Computed values

outward diffusion of O at the Si-terminated C49-TiSi2(021) surface, axes a < c < b, the most weakly bound atom of an adsorbed layer of 9.8 O atoms/nm² (8 per cell), with the others left on the surface, from its most stable site 2.37 to 4.73 Å deep to that up to 2.37 Å deep / BEEF-vdW on rescaled rev-vdW-DF2 geometries (remark: not checked against measurements; the real surface would probably be partly covered by its own adatoms; the layer reconstructs the surface, and other reconstructions may be lower; a whole plane shifted sideways, so it may depend on the slab's size; not the effective barrier, as the route passes a lower minimum that would trap the atom) / ETS − EIS without zero-point energy: 0.06 eV